First-principles data

Formula	Symmetry	Case	Method	Remark	Result
(10-10) Hf3AuN2 surface	P63/mmc	-	r²SCAN	-	electron work function 3.52 eV
scheelite-type TaNdO$_{4}$	-	-	G0W0@r²SCAN	4f levels left out	minimum direct gap from r²SCAN-based G₀W₀ 7.11 eV; direct QP gap minus fundamental QP gap (G_0W_0 from r2SCAN) 0.15 eV
WCdCa$_{5}$O$_{6}$F$_{6}$	#1	(101) face	r²SCAN	-	surface energy σ 0.79 J/m²
Cu2Nb2Se3S	P212121	-	HSE06	-	theoretical minimum direct band gap 0.61 eV; theoretical SOC-corrected band gap 0.29 eV